Simulation summary

- CdMnH2Cl8 in C2/m: r²SCAN+U+rVV10 site-resolved magnetic moment (Mn) 3.15 μB
- Cr1 O6 Sb1 Y1 in P3̄1c, no. 163: r²SCAN+U site-resolved magnetic moment (Cr) 1.74 μB